Simulation summary

GaAg2LiF6 in #14
functional: r²SCAN
conduction-band effective mass: 0.49 m_e

Nd2MoN4 in Fddd
functional: r²SCAN
conduction-band effective mass: 0.37 m_e

tetragonal CoSe in P4/nmm
functional: HSE06
conduction-band effective mass: 1.60 m_e

Ba3U2VS9 in P-3m1
functional: r2SCAN+rVV10
conduction-band effective mass: 5.50 m_e

CsNaOsCl6 in C2
functional: r2SCAN+rVV10
conduction-band effective mass: 33.00 m_e

C30H26F8S2 in #2
functional: r2SCAN+rVV10
conduction-band effective mass: 4.30 m_e

TcSrN3 in #15
functional: r²SCAN
conduction-band effective mass: 3.30 m_e

SnCa2GeTe4 in #10
functional: r2SCAN+rVV10
conduction-band effective mass: 0.34 m_e